Q: What does r2SCAN+rVV10 give for Sr2CaScSe4 [P2/m]?
A: The net magnetization is 0.02 μ_B/atom.

Q: What does r2SCAN+U give for the iron oxide Fe13O14 [R-3, No. 148]?
A: The net magnetization is 0.15 μ_B/atom.

Task: estimate the r2SCAN+U result for Rb4U3Si4O17 [C2/m, No. 12].
Answer: net magnetization 0.00 μ_B/atom

Q: What does r2SCAN give for Li2La3In4 intermetallic [C2/m, No. 12]?
A: The net magnetization is 0.00 μ_B/atom.